Relaxed structures from a DFT study of a Ge vacancy near the interface of HfO2/SiO2 on Si0.75Ge0.25(001) strained to Si

They can include metastable forms and reference structures, such as a clean host or a free molecule. Learned potentials proposed many of the starting structures, and made any amorphous part.

A periodic cell (Ge21H4Hf33O130Si100, charge -1, net moment 1 μB), relaxed in r2SCAN:
288
Lattice="10.8885 0 0 0 10.8885 0 1.0626 -0.3853 38.1647" pbc="T T T"
Si 1.533 1.528 0.14
O 2.869 2.476 0.088
O 1.954 10.848 0.143
O 8.203 8.104 0.157
Si 3.929 3.733 0.272
Si 9.392 9.214 0.285
Si 7.027 7.01 0.44
Si 2.044 7.322 0.439
Si 7.469 1.758 0.511
Si 9.15 3.491 0.519
Si 2.846 9.603 0.917
Ge 5.268 8.295 1.509
Si 5.64 2.719 1.639
Si 2.982 5.489 1.619
Si 0.108 8.008 1.585
Ge 0.111 2.561 1.729
Ge 8.214 5.331 1.706
Si 8.421 10.868 1.686
H 3.537 0.429 2.19
Ge 6.91 9.467 2.94
Ge 1.532 4.103 2.958
Si 9.709 6.657 2.999
Si 1.579 9.293 2.952
Si 4.377 1.328 3.051
Si 4.374 6.698 3.08
Si 9.771 1.171 3.174
Si 6.92 3.993 3.152
Si 8.361 2.601 4.433
Ge 2.921 2.672 4.371
Si 0.167 5.372 4.423
Si 2.915 8.003 4.396
Ge 8.35 8.078 4.352
Si 0.335 10.725 4.406
Si 5.638 10.813 4.432
Si 5.652 5.372 4.524
Si 9.775 9.42 5.727
Si 1.589 1.27 5.796
Si 7.003 1.257 5.78
Si 4.265 4.012 5.802
Si 9.724 3.987 5.799
Si 1.554 6.697 5.769
Si 7.026 6.739 5.843
Si 4.261 9.426 5.773
Ge 5.616 2.611 7.15
Ge 8.402 10.784 7.135
Si 2.96 -0.059 7.166
Si 0.211 2.626 7.167
Ge 2.905 5.364 7.191
Si 8.403 5.38 7.18
Ge 11.066 8.036 7.153
Si 5.643 8.099 7.184
Si 9.746 1.272 8.541
Ge 6.992 4.026 8.546
Ge 1.559 9.465 8.535
Si 4.295 1.266 8.591
Si 1.545 3.991 8.568
Si 4.308 6.725 8.562
Si 9.724 6.705 8.604
Si 7.022 9.44 8.557
Si 5.703 -0.065 9.935
Si 11.045 -0.096 9.922
Si 2.954 2.688 9.917
Ge 8.359 2.611 9.952
Si 5.631 5.376 9.955
Si 11.1 5.356 9.956
Ge 2.957 8.089 9.963
Si 8.365 8.091 9.951
Si 1.56 1.295 11.15
Si 9.703 4.024 11.29
Si 1.563 6.72 11.337
Si 6.986 6.739 11.296
Si 4.377 9.475 11.29
Si 7.005 1.258 11.403
Si 4.311 4.023 11.368
Si 9.699 9.455 11.363
Ge 2.971 0.018 12.528
Ge 11.061 2.572 12.551
Ge 8.339 5.392 12.702
Si 2.982 5.451 12.712
Si 11.102 8.099 12.695
Si 8.343 -0.104 12.807
Si 5.668 2.648 12.774
Ge 5.683 8.106 12.752
Ge 1.564 3.991 13.89
Si 1.648 9.515 13.899
Si 9.77 1.243 14.081
Si 4.294 1.254 14.094
Si 9.746 6.77 14.088
Si 6.986 4.027 14.174
Si 4.237 6.836 14.197
Ge 7.035 9.443 14.351
Si 2.647 2.433 15.242
Si 10.925 5.136 15.238
Si 0.553 0.11 15.315
Si 8.718 2.901 15.33
Si 3.264 8.697 15.376
Si 5.062 10.339 15.415
Si 5.846 5.693 15.454
Si 8.257 7.763 15.63
O 1.578 1.308 15.768
O 9.826 4.029 15.822
O 7.075 6.673 15.915
H 0.807 5.745 16.345
O 3.072 3.249 16.586
O 8.183 2.143 16.683
O 11.196 10.19 16.732
H 5.306 -0.125 16.826
O 5.108 5.361 16.877
O 2.49 8.598 16.862
O 8.906 8.027 17.128
Si 1.285 9.313 17.703
Si 2.607 3.333 18.128
O 6.5 3.537 18.068
Si 7.874 2.687 18.17
O 10.034 5.867 18.174
O 1.084 3.933 18.255
Si 5.321 4.622 18.285
Si 9.792 7.458 18.367
O 11.229 8.2 18.404
O 9.245 3.423 18.678
O 2.693 1.855 18.755
O 3.84 4.169 18.807
Si 10.517 4.451 18.818
O 1.955 10.22 18.871
O 7.45 1.478 19.132
O 5.942 5.561 19.456
Si 2.063 0.722 19.698
O 9.011 7.717 19.799
O 0.564 1.258 20.057
O 6.667 10.064 20.159
Si 7.532 0.539 20.426
O 10.741 4.714 20.391
O 9.125 0.252 20.625
Si 6.389 5.189 20.968
O 2.919 0.557 21.056
Si 10.391 1.032 21.228
O 7.835 4.537 21.248
Si 9.207 7.99 21.387
Hf 6 8.798 21.49
O 5.289 4.16 21.61
O 6.385 6.664 21.669
O 10.374 8.958 21.748
O 7.072 1.22 21.809
O 3.257 5.764 21.838
Hf 9.723 4.468 21.994
O 4.142 8.24 22.043
O 10.036 2.421 22.068
O 9.334 6.584 22.248
O 7.866 8.569 22.218
O 2.853 3.149 22.335
O 1.547 7.697 22.328
Si 3.893 4.37 22.364
O 11.046 0.287 22.512
Si 3.014 7.192 22.541
O 5.394 10.287 22.745
Hf 3.146 1.042 22.959
O 11.295 4.826 23.312
Hf 0.692 9.243 23.294
Hf 7.589 6.649 23.494
O 2.583 9.959 23.463
Hf 6.579 0.866 23.698
O 4.907 1.976 23.738
O 1.591 1.827 23.905
O 3.843 4.606 24.022
O 6.469 5.027 23.982
Hf 10.438 1.555 24.131
O 8.862 4.883 24.12
O 8.411 1.999 24.167
O 3.353 7.219 24.216
O 5.882 7.637 24.189
Hf 1.843 3.843 24.344
Hf 4.44 9.21 24.293
O 11.466 7.848 24.833
Hf 10.435 6.054 24.897
O 8.735 7.478 24.941
O 10.633 10.616 24.902
Hf 5.038 5.945 25.149
O 6.218 10.172 25.06
O 3.713 0.364 25.207
Hf 7.505 3.627 25.171
O 11.003 3.094 25.426
O 1.385 5.502 25.633
O 6.582 1.697 25.703
Hf 4.542 2.229 25.872
O 2.719 3.035 26.073
O 5.591 4.037 26.092
Hf 2.159 7.338 26.189
O 3.715 8.798 26.195
O 6.702 6.309 26.473
O 3.767 6.049 26.682
O 8.601 9.806 26.685
O 9.8 6.038 26.77
Hf 6.818 -0.203 26.922
Hf 8.308 7.62 26.937
O 1.451 0.806 27.001
O 1.282 9.149 27.032
Hf 10.522 10.449 26.959
O 8.002 3.797 27.058
Hf 3.014 10.507 27.056
O 9.923 1.484 27.195
Hf 0.948 2.749 27.338
O 4.689 0.928 27.501
O 6.494 8.848 27.697
Hf 6.517 4.958 28.046
O 1.955 6.944 28.248
O 9.978 7.988 28.184
O 7.27 1.187 28.341
O 10.393 3.96 28.354
Hf 8.885 2.54 28.536
O 2.245 3.839 28.495
O 4.912 3.727 28.613
Hf 3.389 5.51 28.686
O 8.028 6.219 28.695
Hf 9.961 5.897 28.924
O 5.24 6.43 29.01
O 2.755 9.786 29.023
O 10.619 10.375 29.036
Hf 0.83 8.551 29.157
Hf 5.61 1.945 29.363
O 0.92 1.919 29.486
Hf 5.789 8.366 29.529
O 7.307 3.519 29.557
O 5.436 10.543 29.794
O 3.739 1.577 30.035
O 11.073 6.975 30.283
O 9.284 1.934 30.429
Hf 2.345 3.017 30.384
O 7.41 8.242 30.5
O 2.913 5.144 30.57
Hf 3.632 10.435 30.645
Hf 10.898 0.536 30.741
O 9.545 4.737 30.874
O 4.4 8.522 30.986
O 0.886 9.406 31.061
O 5.841 2.58 31.391
Hf 7.931 3.297 31.561
O 1.95 0.928 31.705
O 1.035 3.731 31.829
Si 10.564 4.566 32.111
Si 7.722 8.445 32.073
O 7.063 4.984 32.21
O 3.481 3.421 32.265
Hf 11.17 7.921 32.344
O 9.881 0.147 32.431
O 2.393 7.25 32.395
O 9.175 7.881 32.363
O 7.467 9.996 32.42
Si 4.831 2.652 32.678
Hf 2.512 5.234 32.681
O 7.788 1.737 32.758
O 11.235 5.853 32.814
O 3.199 9.895 32.771
O 6.492 7.643 32.872
O 4.267 1.151 33
Hf 4.074 8.015 33.046
Si 8.4 0.284 33.063
Si 2.745 0.528 33.097
O 4.72 6.001 33.079
O 9.679 3.66 33.172
Si 6.369 5.991 33.233
O 5.441 3.353 34.016
O 11.181 8.739 34.14
O 1.881 0.836 34.381
O 2.551 5.358 34.639
O 7.17 5.9 34.64
O 8.239 0.073 34.675
Si 9.924 3.473 34.84
O 3.427 7.837 34.895
O 11.485 2.985 35.066
O 8.768 2.5 35.369
O 3.451 2.568 35.407
O 9.584 4.928 35.419
O 9.269 7.465 35.425
Si 1.898 2.039 35.486
Si 5.083 2.787 35.533
O 6.172 1.559 35.624
Si 8.45 6.086 35.646
Si 2.548 6.655 35.624
Si 10.758 8.143 35.586
Si 7.784 1.237 35.705
O 11.882 7.022 35.915
O 5.353 3.712 36.837
O 1.706 1.414 36.938
O 10.772 9.178 36.855
O 7.794 5.982 37.113
O 3.185 6.331 37.064
O 8.108 0.765 37.197
H 10.654 3.502 37.328

A periodic cell (Ge21H4Hf33O130Si100), relaxed in r2SCAN:
288
Lattice="10.8885 0 0 0 10.8885 0 1.0626 -0.3853 38.1647" pbc="T T T"
O 2.92 2.468 0.115
Si 1.668 1.426 0.155
O 8.149 8.153 0.169
O 2.297 10.783 0.168
Si 3.962 3.743 0.257
Si 9.364 9.238 0.261
Si 6.99 7.041 0.395
Si 1.979 7.263 0.427
Si 7.473 1.771 0.496
Si 9.169 3.489 0.506
Si 2.849 9.453 1.048
Ge 5.249 8.371 1.546
Si 5.653 2.736 1.638
Si 2.971 5.476 1.614
Si 0.065 8.019 1.571
Si 8.423 0.007 1.68
Ge 0.152 2.505 1.696
Ge 8.191 5.347 1.694
H 3.51 0.462 2.252
Ge 1.514 4.091 2.946
Si 9.678 6.669 2.997
Si 1.505 9.296 2.998
Ge 6.905 9.534 2.956
Si 4.381 1.363 3.062
Si 4.309 6.739 3.077
Si 9.759 1.199 3.174
Si 6.907 4.021 3.152
Ge 8.324 8.096 4.349
Si 8.35 2.634 4.433
Ge 2.914 2.698 4.376
Si 0.144 5.375 4.407
Si 2.873 8.026 4.429
Si 0.296 10.766 4.435
Si 5.624 -0.039 4.456
Si 5.638 5.423 4.501
Si 9.742 9.441 5.736
Si 1.581 1.3 5.805
Si 6.995 1.293 5.79
Si 9.707 4.009 5.804
Si 4.25 4.058 5.792
Si 1.514 6.702 5.777
Si 7.004 6.768 5.846
Si 4.242 9.454 5.784
Ge 5.604 2.655 7.146
Ge 8.381 10.811 7.146
Si 2.943 -0.034 7.175
Si 11.083 2.65 7.173
Ge 2.885 5.388 7.195
Si 8.383 5.404 7.181
Si 5.624 8.123 7.19
Ge 11.035 8.053 7.158
Si 9.732 1.295 8.548
Ge 1.538 9.485 8.534
Si 4.281 1.301 8.586
Si 1.527 4.015 8.574
Ge 6.978 4.053 8.555
Si 4.288 6.749 8.567
Si 9.699 6.726 8.611
Si 7.002 9.465 8.563
Si 11.028 -0.076 9.925
Si 5.684 -0.035 9.934
Si 2.938 2.712 9.92
Ge 8.344 2.633 9.957
Si 5.614 5.401 9.96
Si 11.08 5.378 9.959
Ge 2.937 8.113 9.965
Si 8.343 8.114 9.957
Si 1.545 1.316 11.15
Si 9.687 4.046 11.296
Si 1.544 6.742 11.338
Si 6.968 6.762 11.302
Si 4.359 9.5 11.289
Si 6.988 1.279 11.406
Si 4.295 4.045 11.372
Si 9.681 9.476 11.366
Ge 2.954 0.039 12.529
Ge 11.046 2.591 12.552
Ge 8.321 5.411 12.707
Si 2.965 5.473 12.713
Si 11.085 8.118 12.696
Si 8.325 -0.085 12.809
Si 5.651 2.669 12.777
Ge 5.666 8.13 12.755
Ge 1.55 4.01 13.889
Si 1.634 9.534 13.896
Si 4.279 1.271 14.094
Si 9.756 1.259 14.08
Si 9.732 6.789 14.089
Si 6.971 4.043 14.178
Si 4.222 6.855 14.197
Ge 7.02 9.463 14.356
Si 2.633 2.451 15.242
Si 10.912 5.154 15.24
Si 0.538 0.124 15.315
Si 8.704 2.914 15.333
Si 3.248 8.713 15.375
Si 5.046 10.357 15.418
Si 5.829 5.708 15.458
Si 8.244 7.779 15.635
O 1.561 1.325 15.757
O 9.811 4.046 15.812
O 7.059 6.692 15.901
H 0.798 5.764 16.342
O 3.061 3.266 16.581
O 8.174 2.148 16.678
O 11.182 10.2 16.726
H 5.29 -0.104 16.826
O 5.096 5.378 16.879
O 2.472 8.607 16.852
O 8.893 8.035 17.128
Si 1.27 9.323 17.702
O 6.489 3.544 18.047
Si 2.597 3.342 18.128
Si 7.862 2.693 18.169
O 1.073 3.941 18.245
O 10.026 5.872 18.165
Si 5.313 4.628 18.285
Si 9.781 7.462 18.369
O 11.215 8.208 18.397
O 2.686 1.86 18.741
O 9.235 3.43 18.667
O 3.832 4.176 18.803
Si 10.508 4.457 18.816
O 1.948 10.229 18.861
O 7.435 1.487 19.13
O 5.941 5.561 19.454
Si 2.061 0.729 19.692
O 9 7.715 19.798
O 0.564 1.267 20.053
O 6.667 10.062 20.15
Si 7.53 0.539 20.419
O 10.734 4.719 20.386
O 9.126 0.255 20.604
O 2.922 0.558 21.045
Si 6.389 5.185 20.967
Si 10.388 1.032 21.22
O 7.835 4.532 21.24
Si 9.203 7.987 21.388
Hf 6.001 8.796 21.482
O 5.29 4.153 21.605
O 6.386 6.659 21.668
O 10.374 8.953 21.738
O 7.076 1.213 21.806
O 3.259 5.757 21.833
Hf 9.72 4.465 21.993
O 4.146 8.233 22.047
O 10.033 2.418 22.063
O 9.331 6.58 22.247
O 7.863 8.569 22.218
O 2.854 3.143 22.33
O 1.549 7.692 22.32
Si 3.894 4.363 22.359
O 11.041 0.282 22.503
Si 3.015 7.184 22.538
O 5.394 10.281 22.738
Hf 3.147 1.036 22.951
O 11.295 4.82 23.308
Hf 0.693 9.236 23.285
Hf 7.586 6.642 23.494
O 2.583 9.955 23.455
Hf 6.58 0.858 23.693
O 4.907 1.967 23.735
O 1.592 1.819 23.899
O 3.845 4.598 24.019
O 6.47 5.017 23.982
Hf 10.438 1.548 24.123
O 8.863 4.873 24.116
O 8.411 1.991 24.165
O 3.351 7.209 24.213
O 5.882 7.625 24.194
Hf 1.845 3.835 24.337
Hf 4.44 9.199 24.285
O 11.466 7.838 24.826
Hf 10.436 6.043 24.894
O 8.736 7.466 24.942
O 10.636 10.609 24.895
Hf 5.038 5.934 25.148
O 6.22 10.16 25.053
O 3.715 0.353 25.204
Hf 7.506 3.617 25.17
O 11.004 3.086 25.421
O 1.385 5.491 25.63
O 6.582 1.686 25.701
Hf 4.543 2.219 25.866
O 2.719 3.026 26.068
O 5.592 4.025 26.094
Hf 2.159 7.328 26.18
O 3.716 8.787 26.189
O 6.705 6.293 26.477
O 3.766 6.039 26.682
O 8.607 9.79 26.681
O 9.8 6.022 26.77
Hf 6.823 -0.218 26.911
Hf 8.309 7.605 26.934
Hf 10.526 10.44 26.949
O 1.454 0.797 27.003
O 1.281 9.137 27.027
Hf 3.018 10.496 27.047
O 8.003 3.78 27.059
O 9.927 1.474 27.189
Hf 0.949 2.739 27.327
O 4.688 0.919 27.5
O 6.499 8.832 27.691
Hf 6.517 4.942 28.045
O 1.949 6.927 28.243
O 9.979 7.967 28.187
O 7.271 1.168 28.337
O 10.393 3.944 28.36
Hf 8.885 2.522 28.529
O 2.246 3.823 28.493
O 4.912 3.711 28.619
Hf 3.387 5.498 28.678
O 8.03 6.197 28.703
Hf 9.962 5.882 28.918
O 5.24 6.415 29.009
O 2.757 9.763 29.014
O 10.621 10.36 29.031
Hf 0.832 8.536 29.146
Hf 5.611 1.925 29.353
O 0.921 1.904 29.496
Hf 5.797 8.35 29.521
O 7.308 3.496 29.558
O 5.434 10.52 29.786
O 3.743 1.556 30.041
O 11.07 6.962 30.289
O 9.279 1.908 30.429
Hf 2.351 3 30.378
O 7.418 8.237 30.498
O 2.908 5.135 30.568
Hf 3.63 10.412 30.633
Hf 10.9 0.519 30.735
O 9.553 4.699 30.905
O 4.407 8.5 30.984
O 0.898 9.39 31.054
O 5.856 2.54 31.395
Hf 7.939 3.269 31.549
O 1.956 0.909 31.71
O 1.057 3.712 31.845
Si 10.581 4.537 32.133
Si 7.728 8.436 32.07
O 7.066 4.956 32.201
O 3.502 3.41 32.254
Hf 11.174 7.898 32.321
O 9.89 0.126 32.435
O 2.401 7.236 32.395
O 9.179 7.87 32.371
O 7.469 9.984 32.432
Si 4.841 2.632 32.673
Hf 2.525 5.217 32.665
O 7.808 1.73 32.784
O 11.246 5.836 32.82
O 3.216 9.878 32.769
O 6.501 7.623 32.867
O 4.27 1.143 33.028
Hf 4.086 7.999 33.029
Si 8.411 0.269 33.067
Si 2.754 0.508 33.094
O 4.729 5.983 33.081
O 9.729 3.627 33.218
Si 6.378 5.971 33.215
O 5.441 3.337 34.019
O 11.197 8.723 34.129
O 1.893 0.8 34.387
O 2.55 5.341 34.638
O 7.195 5.871 34.62
O 8.253 0.055 34.685
Si 9.952 3.439 34.877
O 3.443 7.825 34.897
O 11.499 2.915 35.173
O 8.781 2.483 35.409
O 9.287 7.443 35.428
Si 1.927 1.962 35.525
O 3.46 2.542 35.451
Si 5.092 2.773 35.528
O 9.604 4.899 35.461
O 6.179 1.547 35.641
Si 8.467 6.063 35.623
Si 2.554 6.646 35.6
Si 10.771 8.133 35.566
Si 7.791 1.22 35.705
O 1.009 7.027 35.936
O 5.368 3.713 36.83
O 10.762 9.177 36.842
O 1.823 1.237 36.958
O 7.777 5.998 37.09
O 3.183 6.32 37.058
O 8.098 0.744 37.208
H 10.682 3.527 37.332

A periodic cell (Ge21H4Hf33O130Si100, charge -1, net moment 1 μB), relaxed in r2SCAN:
288
Lattice="10.8885 0 0 0 10.8885 0 1.0626 -0.3853 38.1647" pbc="T T T"
O 2.928 2.467 0.096
Si 1.683 1.416 0.164
O 8.158 8.144 0.152
O 2.319 10.778 0.162
Si 3.969 3.74 0.269
Si 9.37 9.23 0.276
Si 6.999 7.036 0.414
Si 1.983 7.263 0.443
Si 7.481 1.768 0.516
Si 9.176 3.467 0.527
Si 2.85 9.443 1.057
Ge 5.248 8.37 1.535
Si 5.661 2.734 1.64
Si 2.976 5.479 1.613
Si 0.078 8.016 1.582
Si 8.428 0.005 1.683
Ge 0.163 2.486 1.703
Ge 8.199 5.338 1.695
H 3.505 0.467 2.262
Ge 1.515 4.093 2.944
Si 9.675 6.671 2.999
Si 1.505 9.308 2.999
Ge 6.903 9.533 2.954
Si 4.382 1.367 3.066
Si 4.3 6.754 3.075
Si 9.749 1.203 3.184
Si 6.9 4.029 3.157
Ge 8.321 8.099 4.346
Si 8.341 2.642 4.418
Ge 2.915 2.705 4.375
Si 0.141 5.377 4.405
Si 2.865 8.035 4.417
Si 0.289 10.78 4.434
Si 5.623 -0.037 4.456
Si 5.633 5.445 4.49
Si 9.741 9.446 5.732
Si 1.581 1.308 5.803
Si 6.999 1.297 5.784
Si 9.703 4.007 5.799
Si 4.254 4.069 5.783
Si 1.516 6.706 5.77
Si 7.004 6.774 5.845
Si 4.236 9.455 5.781
Ge 5.604 2.66 7.133
Ge 11.035 8.055 7.148
Ge 8.383 10.814 7.139
Si 2.943 -0.025 7.166
Si 11.084 2.652 7.165
Ge 2.887 5.393 7.187
Si 8.384 5.409 7.17
Si 5.625 8.126 7.183
Si 9.731 1.3 8.54
Ge 6.976 4.061 8.545
Ge 1.537 9.492 8.525
Si 4.277 1.311 8.577
Si 1.524 4.021 8.565
Si 9.696 6.733 8.603
Si 4.287 6.755 8.559
Si 7 9.472 8.556
Si 11.025 -0.069 9.915
Si 5.681 -0.025 9.923
Ge 8.342 2.64 9.945
Si 2.936 2.719 9.908
Si 5.611 5.409 9.949
Si 11.079 5.388 9.948
Si 8.341 8.122 9.945
Ge 2.936 8.119 9.954
Si 1.544 1.322 11.14
Si 9.687 4.053 11.284
Si 1.544 6.749 11.331
Si 6.967 6.769 11.291
Si 4.359 9.506 11.28
Si 6.988 1.286 11.397
Si 4.293 4.051 11.362
Si 9.678 9.483 11.356
Ge 2.954 0.045 12.517
Ge 11.045 2.597 12.541
Ge 8.322 5.419 12.692
Si 2.965 5.479 12.704
Ge 5.665 8.135 12.745
Si 11.084 8.125 12.685
Si 8.325 -0.077 12.798
Si 5.65 2.674 12.763
Ge 1.548 4.016 13.881
Si 1.632 9.541 13.887
Si 4.277 1.278 14.083
Si 9.755 1.267 14.071
Si 9.73 6.795 14.079
Si 6.971 4.051 14.162
Si 4.22 6.86 14.191
Ge 7.02 9.47 14.345
Si 2.631 2.456 15.232
Si 10.908 5.16 15.228
Si 0.537 0.133 15.304
Si 8.701 2.925 15.318
Si 5.832 5.713 15.446
Si 3.247 8.722 15.362
Si 5.043 10.365 15.404
Si 8.242 7.785 15.623
O 1.56 1.333 15.757
O 9.808 4.053 15.812
O 7.056 6.7 15.903
H 0.789 5.769 16.335
O 3.061 3.265 16.579
O 8.164 2.164 16.668
O 11.182 10.211 16.722
H 5.288 -0.099 16.814
O 2.472 8.614 16.846
O 5.111 5.366 16.874
O 8.891 8.037 17.125
Si 1.271 9.331 17.69
Si 2.596 3.346 18.121
O 6.48 3.527 18.083
Si 7.864 2.69 18.163
O 1.072 3.943 18.246
O 10.028 5.878 18.173
Si 5.312 4.626 18.283
Si 9.781 7.47 18.362
O 11.214 8.218 18.394
O 2.685 1.868 18.749
O 9.232 3.433 18.666
O 3.826 4.185 18.801
Si 10.506 4.459 18.812
O 1.948 10.233 18.858
O 7.463 1.467 19.118
O 5.936 5.563 19.456
Si 2.061 0.73 19.69
O 9.004 7.721 19.798
O 0.562 1.262 20.056
O 6.67 10.057 20.151
Si 7.535 0.533 20.417
O 10.731 4.712 20.386
O 9.127 0.243 20.625
O 2.919 0.558 21.047
Si 6.388 5.181 20.966
Si 10.391 1.026 21.227
O 7.834 4.527 21.242
Si 9.203 7.984 21.388
Hf 6.001 8.789 21.48
O 5.288 4.15 21.607
O 6.386 6.653 21.672
O 7.071 1.215 21.799
O 3.258 5.753 21.84
O 10.372 8.947 21.753
Hf 9.721 4.46 21.992
O 4.146 8.228 22.047
O 10.035 2.413 22.069
O 9.329 6.575 22.245
O 7.862 8.562 22.219
O 2.852 3.14 22.333
O 1.55 7.688 22.326
Si 3.894 4.359 22.363
O 11.049 0.279 22.509
Si 3.016 7.181 22.542
O 5.403 10.271 22.737
Hf 3.146 1.033 22.953
O 11.294 4.815 23.312
Hf 0.695 9.233 23.293
Hf 7.586 6.637 23.496
O 2.586 9.95 23.456
Hf 6.585 0.854 23.689
O 4.911 1.961 23.729
O 1.592 1.816 23.905
O 3.846 4.591 24.023
O 6.469 5.013 23.985
Hf 10.439 1.544 24.129
O 8.862 4.871 24.12
O 8.412 1.987 24.165
O 3.352 7.205 24.216
O 5.883 7.621 24.198
Hf 1.845 3.83 24.343
Hf 4.442 9.198 24.289
O 11.467 7.834 24.831
Hf 10.436 6.039 24.898
O 8.737 7.463 24.944
O 10.639 10.605 24.901
O 6.218 10.159 25.055
O 3.714 0.349 25.205
Hf 7.504 3.612 25.173
Hf 5.039 5.93 25.153
O 11.002 3.083 25.426
O 1.386 5.489 25.633
O 6.582 1.684 25.698
Hf 4.538 2.214 25.861
O 2.715 3.025 26.077
O 5.591 4.023 26.1
Hf 2.16 7.326 26.188
O 3.717 8.783 26.193
O 6.706 6.291 26.479
O 3.766 6.036 26.686
O 8.605 9.79 26.684
O 9.802 6.021 26.774
Hf 6.815 -0.219 26.915
Hf 8.309 7.606 26.939
O 1.454 0.793 27.008
O 1.282 9.134 27.032
Hf 10.525 10.435 26.956
O 8.003 3.778 27.061
Hf 3.02 10.494 27.052
O 9.927 1.47 27.194
Hf 0.95 2.735 27.334
O 4.697 0.917 27.5
O 6.502 8.828 27.696
Hf 6.519 4.941 28.05
O 1.952 6.926 28.248
O 9.979 7.969 28.188
O 7.273 1.168 28.338
O 10.393 3.942 28.363
Hf 8.885 2.519 28.534
O 2.245 3.823 28.498
O 4.91 3.72 28.631
Hf 3.391 5.494 28.685
O 8.03 6.198 28.706
Hf 9.963 5.88 28.924
O 5.242 6.417 29.012
O 2.756 9.763 29.021
O 10.621 10.358 29.036
Hf 0.832 8.533 29.154
Hf 5.611 1.925 29.354
O 0.92 1.903 29.498
Hf 5.797 8.35 29.526
O 7.31 3.497 29.56
O 5.437 10.522 29.79
O 3.741 1.556 30.036
O 11.071 6.958 30.288
O 9.28 1.905 30.431
Hf 2.351 2.999 30.384
O 7.417 8.236 30.504
O 2.908 5.133 30.571
Hf 3.633 10.413 30.639
Hf 10.9 0.516 30.742
O 9.555 4.696 30.909
O 4.409 8.502 30.988
O 0.893 9.386 31.06
O 5.855 2.541 31.395
Hf 7.939 3.268 31.557
O 1.957 0.905 31.71
O 1.056 3.707 31.85
Si 10.58 4.532 32.141
Si 7.729 8.431 32.077
O 7.066 4.955 32.203
O 3.503 3.406 32.255
Hf 11.175 7.896 32.335
O 9.889 0.127 32.439
O 2.402 7.232 32.397
O 9.181 7.863 32.368
O 7.473 9.979 32.439
Si 4.843 2.629 32.678
Hf 2.526 5.213 32.676
O 7.805 1.725 32.78
O 11.248 5.833 32.822
O 3.212 9.874 32.771
O 6.502 7.62 32.873
O 4.271 1.136 33.015
Hf 4.083 7.995 33.04
Si 8.411 0.267 33.077
Si 2.753 0.505 33.098
O 4.73 5.98 33.082
O 9.727 3.624 33.224
Si 6.38 5.967 33.225
O 5.442 3.332 34.021
O 11.188 8.726 34.133
O 1.892 0.801 34.387
O 2.553 5.336 34.64
O 7.195 5.865 34.626
O 8.252 0.055 34.692
Si 9.952 3.436 34.891
O 3.438 7.817 34.898
O 11.5 2.91 35.173
O 3.46 2.54 35.44
O 8.777 2.479 35.407
O 9.281 7.442 35.421
Si 1.93 1.957 35.535
Si 5.093 2.771 35.538
O 9.602 4.899 35.462
O 6.177 1.541 35.635
Si 8.464 6.061 35.639
Si 2.548 6.638 35.612
Si 10.764 8.133 35.575
Si 7.789 1.216 35.722
O 11.886 7.014 35.915
O 5.373 3.713 36.831
O 10.77 9.17 36.847
O 1.834 1.226 36.96
O 7.775 5.997 37.099
O 3.168 6.314 37.065
O 8.093 0.742 37.22
H 10.678 3.516 37.349
